Q: What does hybrid DFT (HSE06) give for SrNbO3F [Cmc21]?
A: The theoretical least direct gap is 5.37 eV.

Task: estimate the DFT (r2SCAN) result for lithium metatitanate (Li₂TiO₃) [Imm2, #44].
Answer: theoretical least direct gap 3.21 eV

Q: What does hybrid DFT (HSE06) give for K₂InAlF₈ [P1, #1]?
A: The theoretical least direct gap is 7.61 eV.

Q: What does DFT-PBEsol give for CsHBr2 [P4/mmm]?
A: The theoretical least direct gap is 4.16 eV.